DFT results

- Mg5Ga in R32: r2SCAN resistivity times mean free path, ρλ (along c) 10.86 10⁻¹⁶ Ω m²
- CaPtCu₄ in P-6m2, #187: r2SCAN resistivity times mean free path, ρλ (along c) 12.96 10⁻¹⁶ Ω m²
- BaAlIn₃ in I4mm, #107: PBEsol resistivity times mean free path, ρλ (along c) 54.07 10⁻¹⁶ Ω m², Poisson's ratio (Hill average) 0.276, longitudinal speed of sound in a polycrystal 3.521 km/s, transverse speed of sound in a polycrystal 1.957 km/s, elastic Debye temperature 215.3 K
- Y₃AlN in Pm-3m, #221, +1.6% equibiaxial strain in (111), other strain components zero: r2SCAN resistivity times mean free path, ρλ (along c) 22.43 10⁻¹⁶ Ω m², energy relative to the unstrained cell 7.824 meV/atom, mean in-plane stress, positive in tension 3.469 GPa
- ZrAlC in P4/nmm, #129: r2SCAN resistivity times mean free path, ρλ (along c) 14.45 10⁻¹⁶ Ω m²
- Y₂RuNi in P4/mmm, #123: r2SCAN resistivity times mean free path, ρλ (along c) 12.62 10⁻¹⁶ Ω m²
- HfZrVN₂ in R3m, #160, lattice parameters set to HfZrNbN₂ values: r2SCAN resistivity times mean free path, ρλ (along c) 9.038 10⁻¹⁶ Ω m²
- SrAg₂Si₂ in I4/mmm, #139: PBEsol resistivity times mean free path, ρλ (along c) 12.56 10⁻¹⁶ Ω m²
- HfGe in P6₃/mmc, #194, wurtzite-type initial configuration: PBEsol resistivity times mean free path, ρλ (along c) 34.98 10⁻¹⁶ Ω m², energy relative to the Fm-3m structure 423.4 meV/atom
- B3N2As in P3m1, at 4 GPa: PBEsol resistivity times mean free path, ρλ (along c) 24.18 10⁻¹⁶ Ω m²
- Ca₂AuB in R3m, #160: PBEsol (remark: doubtful) resistivity times mean free path, ρλ (along c) 31.17 10⁻¹⁶ Ω m²
- BaTiRuAs₂ in I-4m2, #119: PBEsol resistivity times mean free path, ρλ (along c) 69.68 10⁻¹⁶ Ω m²
- SrLaGe₄ in I-4m2, #119: PBEsol resistivity times mean free path, ρλ (along c) 20.29 10⁻¹⁶ Ω m²
- Ta₂RuAl₃ in R-3m, #166, lattice parameters set to Hf₂RuAl₃ values: r2SCAN resistivity times mean free path, ρλ (along c) 16.25 10⁻¹⁶ Ω m²
- LaPt2GaGe in I4mm: r2SCAN resistivity times mean free path, ρλ (along c) 12.18 10⁻¹⁶ Ω m²
- Lu₃TeS₂ in P-3m1, #164, lattice parameters set to La₃TeS₂ values: r2SCAN resistivity times mean free path, ρλ (along c) 20.67 10⁻¹⁶ Ω m²
- Ni₂Cu₂Ge in P-3m1, #164, lattice parameters set to Ni₂Zn₂Ge values: r2SCAN resistivity times mean free path, ρλ (along c) 9.042 10⁻¹⁶ Ω m²
- Ti₃Ir₂Pd in P4/mmm, #123: r2SCAN resistivity times mean free path, ρλ (along c) 13.93 10⁻¹⁶ Ω m²
- SrZn₂MgGa in I4mm, #107: r2SCAN resistivity times mean free path, ρλ (along c) 14.12 10⁻¹⁶ Ω m²
- Ti₂NbGe₃ in P-6m2, #187: PBEsol resistivity times mean free path, ρλ (along c) 27.78 10⁻¹⁶ Ω m²
- AuIn2Pd2Sb in R-3m: PBEsol resistivity times mean free path, ρλ (along c) 15.11 10⁻¹⁶ Ω m²
- NbO in Pm-3m, +0.5% uniaxial strain along [111]: PBEsol resistivity times mean free path, ρλ (along c) 10.20 10⁻¹⁶ Ω m², energy relative to the unstrained cell 0.287 meV/atom, uniaxial stress, positive in tension 1.497 GPa
- LaSb2B2N in I4/mmm: r2SCAN resistivity times mean free path, ρλ (along c) 52.68 10⁻¹⁶ Ω m²
- Ba2ZnAu in P3m1: SG4 resistivity times mean free path, ρλ (along c) 18.14 10⁻¹⁶ Ω m²
- Ag₄IrCu in I422, #97: BEEF-vdW resistivity times mean free path, ρλ (along c) 19.98 10⁻¹⁶ Ω m²
- PdAuSn₄ in P4/mmm, #123: PBEsol resistivity times mean free path, ρλ (along c) 10.87 10⁻¹⁶ Ω m²
- YAu5 in P-62m: PBEsol resistivity times mean free path, ρλ (along c) 10.01 10⁻¹⁶ Ω m², Poisson's ratio (Hill average) 0.411, longitudinal speed of sound in a polycrystal 3.265 km/s, transverse speed of sound in a polycrystal 1.270 km/s, elastic Debye temperature 162.3 K
- La₂Cu₂GeAl in P-6m2, #187, lattice parameters set to La₂Cu₂GeSn values: PBEsol resistivity times mean free path, ρλ (along c) 20.16 10⁻¹⁶ Ω m²
- MgSc2CAs in P4/mmm, on the lattice of MgSc2CSb: r2SCAN resistivity times mean free path, ρλ (along c) 19.13 10⁻¹⁶ Ω m²
- LaMo₂Si₂C in P4/mmm, #123: r2SCAN resistivity times mean free path, ρλ (along c) 17.26 10⁻¹⁶ Ω m²
- Hf2V3Cu in R-3m, on the lattice of Hf2V3Pt: PBEsol resistivity times mean free path, ρλ (along c) 12.52 10⁻¹⁶ Ω m²
- Ti₂WAl₃ in P-3m1, #164: r2SCAN resistivity times mean free path, ρλ (along c) 11.96 10⁻¹⁶ Ω m²